Simulation summary

Cr2NF3 (space group Imm2, no. 44) / r2SCAN+U / net spin moment: 1.00 μB per atom
RbAs3F10 (space group Cm, no. 8) / r2SCAN / volume: 18.9 Å³ per atom
MgBeF4 (space group Pmn21) / PBE / volume: 10.7 Å³ per atom
USrBa2O6 (space group R-3, no. 148) / r2SCAN / volume: 17.4 Å³ per atom
MnCoK2F6 (space group P4/mmm, no. 123) / r2SCAN+U / volume: 14.1 Å³ per atom
C12N8S2 (space group Cmcm, no. 63) / r2SCAN+D4 / volume: 14.6 Å³ per atom
MnI2 (space group Pnnm, no. 58) / HSE06 / volume: 34.3 Å³ per atom
Ru3Sc5 (space group P63/mcm, no. 193) / r2SCAN / net spin moment: 0.00 μB per atom
Ni2Co15Lu2 (space group R-3m, no. 166) / r2SCAN / calculated electronic band gap: 0.00 eV
Li2NiW2O8 (space group P-1) / PBE / mass per unit volume: 6.86 g/cc / ΔE vs. competing phases: 30 meV/atom / cohesion energy: 5.82 eV atom⁻¹
SnAgAc3S7 (space group P21, no. 4) / HSE06 / volume: 26.6 Å³ per atom
FeWP (space group P-62m, no. 189) / PBE / formation energy from the elements: -0.42 eV atom⁻¹